| compound | case | theory | remark | result |
|---|---|---|---|---|
| gaseous Al(MeCp)Me2 | name: dimethyl(methylcyclopentadienyl)aluminium | ωB97M-V//ωB97X-D3(BJ) | the ion is at best metastable | Al 3p character of the excess-electron orbital in the rearranged anion 52 %; Al 3s character of the excess-electron orbital in the rearranged anion 16 %; C 2p character of the excess-electron orbital in the rearranged anion 12 %; H 1s character of the excess-electron orbital in the rearranged anion 6 %; weight of the added electron's orbital outside the occupied free-atom shells after rearrangement of the anion 10 %; RMS radius of the excess-electron orbital in the rearranged anion 2.5 Å |
| gaseous AlH(AsH3) | name: (arsine)hydridoaluminium | ωB97M-V//ωB97X-D3(BJ) | - | Al 3p character of the excess-electron orbital in the rearranged anion 70 %; Al 3s character of the excess-electron orbital in the rearranged anion 13 %; H 1s character of the excess-electron orbital in the rearranged anion 8 %; weight of the added electron's orbital outside the occupied free-atom shells after rearrangement of the anion 6 %; RMS radius of the excess-electron orbital in the rearranged anion 2.2 Å |
| gaseous Al(OH2) | name: aquaaluminium | ωB97M-V//ωB97X-D3(BJ) | - | Al 3p character of the excess-electron orbital in the rearranged anion 42 %; Al 3s character of the excess-electron orbital in the rearranged anion 34 %; H 1s character of the excess-electron orbital in the rearranged anion 12 %; O 2p character of the excess-electron orbital in the rearranged anion 6 %; weight of the added electron's orbital outside the occupied free-atom shells after rearrangement of the anion 6 %; RMS radius of the excess-electron orbital in the rearranged anion 2.1 Å |